Simulation summary

formula & symmetry & system & theory & remark & result \\
\hline
Nb₄Co₃ & P6/mmm & - & PET-OMat-S (machine-learned potential) & - & min. optical phonon freq. at Γ (imag. as negative) 100.1 cm⁻¹ \\
Ba2SrCaSe3S & C2/m & C2/m order with 50% unlike pairs & TPSSh & doubtful: it includes the strain energy of another functional's geometry & energy relative to the ordered Pm structure 8.809 meV per atom \\